Simulation summary

Formula  Case  Functional  Remark  Mean polar displacement Δ_Mg along a [Å]  Average polar shift of Mg in the b direction [Å]  Average polar shift of Mg in the c direction [Å]  Ionic polarisation using formal charges [μC/cm²]
rock-salt MgO with 1 Be for Mg in 16 formula units  (111) film clamped to the lattice of TiN, space group Cm, pseudocubic axes a ≤ b ≤ c  r²SCAN+rVV10  not checked against measurements; includes local shifts around the defects  0.018  0.019  0.019  12.2